Simulation summary

the aqueous cleavage of the Si-H bond of Si(SiH3)2F-H (a cluster model of silicon) by water (3 further explicit waters, in pure water, associative path) was studied in ωB97M-V/SMD//B3LYP-D4 (remark: this method missed its lab check; in ωB97M-V/SMD it lies below a neighboring minimum, so is no barrier from that side), where its free energy of activation from the separated reactants to the first transition state at 25 °C (Si–O bond formation with 2 hydrogen transfers) equals 63.8 kJ/mol.

Within r2SCAN meta-GGA, an O atom (bonded to 1 In, 1 Ga and 2 Zn at 1.84 to 2.27 Å) in amorphous InGaZnO₄ (pristine structure from quench run 2) (remark: such values missed their lab check; a learned potential made the glass) is found to have a ¹⁷O C_Q of -3.08 MHz and a η_Q of 0.13.

Within r2SCAN with HSE06 band edges, a substitutional Ca atom in C [Fd-3m] (atoms exchanged with reservoirs of the pure elements) (remark: not converged with the cell's size; not checked against measurements) is found to have an energy of defect formation with the Fermi level at the gap centre of 16.01 eV and a thermodynamically stable charge state at E_F = E_VBM + E_g/2 of -1 e.

Within r2SCAN meta-GGA, a suspended (110)-oriented film, 1.12 nm in thickness, of Mo [Im-3m] (thickness: 5 atomic layers, adsorbate: H (ordered, top side only), coverage: 7.1 atoms/nm²) is found to have an adsorbate height h_H measured from the film's topmost atom of 1.05 angstrom and a shortest H(ads)–Mo interatomic distance of 1.95 angstrom.

Within ωB97M-V//ωB97X-D3(BJ), gaseous GeBr4 (name: germanium tetrabromide) is found to have a cation relaxation energy (E_relaxed − E_neutral geometry) of -0.69 eV and an energy of the relaxed anion relative to the anion at the neutral geometry of -0.95 eV.

Within optB88-vdW//rev-vdW-DF2, the elementary step SiHF₂* + * → SiHF* + F* on Ir(111) (remark: not checked against measurements) is found to have an energy change of the surface reaction, each species adsorbed on its own of 1.10 eV.

Within GGA-PBEsol, polar orthorhombic (Pca21) ZrO₂ with Y on 3.12% of the cation sites and F on 1.56% of the anion sites (zero external stress, random alloy modelled by one Zr₃₁YO₆₃F SQS) (remark: not checked against measurements) is found to have an a of 5.264 angstrom, a lattice constant b of 5.060 angstrom and a unit-cell parameter c of 5.083 angstrom.

thermal atomic layer deposition of Ru on Ru(0001) from RuCl₄ and H₂O, with RuCl₄ dosed first (doses: 10 Pa for 2 s then 100 Pa for 10 s, with 5 s purges) was studied in a mean-field microkinetic model on r2SCAN+rVV10//rev-vdW-DF2 (worse than guessing on published processes) (remark: this model missed its lab check; the precursor may be bound too weakly, as this method favours another spin; no growth of Ru, with solid RuO2 favoured; that may be false, as this functional puts deposition too far uphill; the outcome rests on a by-product's vapour pressure, which is very unsure), where its net growth per cycle (GPC) of Ru at 400 °C equals 0.00 atoms/nm².

Within r2SCAN+rVV10, tetragonal (P4mm) BaTiO₃(001) sandwiched between short-circuited Pt(001) electrodes (9 cation planes thick, ending in TiO2, fcc Pt strained to fit the film, abrupt single-domain model, polarity named as it started, planes counted from the interface that the polarization points away from) (remark: not checked against measurements; the film lost most of its polarization as it relaxed) is found to have a local cation–anion polar displacement normal to the interface at cation plane 7 of 0.00 angstrom, a local cation–anion polar displacement normal to the interface at cation plane 8 of 0.00 angstrom and a local cation–anion polar displacement normal to the interface at cation plane 9 of 0.06 angstrom.

the aqueous half-reaction [RuF(H2O)5]²⁺ + e⁻ ⇌ [RuF(H2O)5]⁺ was studied in LC-ωPBE-D3(BJ)/SMD//B3LYP-D4 with no outer waters and a literature proton hydration energy (remark: the same calculation in ωB97M-V/SMD missed its lab check; the method's mean absolute error on like measurements is 0.44 V), where its standard reduction potential vs. SHE equals 0.17 V.

Within PBEsol ΔSCF on r2SCAN+rVV10 geometries, a surface Al atom (bonded to 3 N and F; 1.8 Å below the adsorbate-free surface's top heavy atom) beside reacted AlMe2Cl (split into C2H6Al (on Al and F) and Cl (on Al)) on AlN(0001), with three F for every four top Al atoms (coverage 1.00 per nm²) (remark: its lab check passed, but had no case like this; the slab has an unscreened polarization field; the slab's own field lowers the top's lines by roughly 0.55 eV against the substrate's; its calibration, in a metal, may not carry over; other products may be lower) is found to have an Al 2p3/2 core-level binding energy (CLBE, from the surface's pre-adsorption vacuum level, aligned to one measured peak) of 80.73 eV.

A H interstitial next to a N-on-O substitution in HfO₂ [Pca2₁] (charge 0, at a 3-fold site of O, C1 symmetry, local vibrational mode: the highest of 3, mainly a stretch of N-H) was studied in RPBE at r2SCAN's lattice, where its harmonic frequency ω equals 3373 cm-1.

An In atom (bonded to 6 O; to 5 O without the defect; 3.20 Å from the defect) at interstitial H (charge +1; as a hydroxyl; nearest metals Zn at 2.5 Å, In at 2.6 Å, In at 2.7 Å, In at 2.9 Å and In at 3.2 Å) in amorphous mixed oxide of indium, gallium and zinc in the atomic proportions 2:1:1 was studied in r2SCAN meta-GGA (remark: such values missed their lab check, which had only other elements; a learned potential made the glass), where its ¹¹⁵In NQCC (C_Q) equals -306 MHz and its η_Q equals 0.44.

Within HSE06-D3(BJ)//r2SCAN+rVV10, the ligand transfer F* + AlCl(CH3)2 → CH3* + AlFCl(CH3), which hands CH3 to the added Al atom (originally bonded to 5 F) on α-AlF₃(01-12) plus one AlF₃ unit (surface area of 1.92 nm² per cell) (remark: r2SCAN+rVV10 missed its lab check on barriers; a higher saddle may lie on the way; the barrier may be largely the molecule's release from another site) is found to have a barrier height measured from the adsorbed state of 1.91 eV, a transition-state energy relative to the separated reactants of -0.28 eV, an E_TS − E_products(ads) of 0.19 eV and an overall barrier including desorption (largest rise from any state to a later one) of 2.02 eV.

A Hf atom (in C3H7Cl2HfO; bonded to O and 2 Cl, and to 2 O of the surface) of the adsorbed product of the step O-HfCl3* + iPrOH → O-HfCl2(OiPr)* + HCl (earlier: HfCl4 binds at O-H and loses Cl as HCl) on α-cristobalite SiO2(101) with 4.9 single silanols per nm² (coverage 0.61 per nm²) was studied in r2SCAN ΔSCF on r2SCAN+rVV10 geometries (remark: its lab check passed, but had no case like this; its calibration, in a metal, may not carry over; the product may have lower forms; less sure for a transition metal in a compound), where its Hf 4f7/2 core-level binding energy (CLBE, from the surface's pre-adsorption vacuum level, aligned to one measured peak) equals 22.70 eV.

an N vacancy near the interface of Si3N4 on the polar faces of GaN (6.0 Å into the GaN from interface 2, the N face, (000-1), of GaN against Si3N4, at a site bonded to 4 Ga) was studied in TASK (remark: one site in one model; the same calculation in HSE06 missed its lab check), where its effective correlation energy U_eff at charge state +2 equals -0.11 eV, its effective correlation energy U_eff at charge state +1 equals 2.91 eV and its effective correlation energy U_eff at charge state 0 equals 0.08 eV.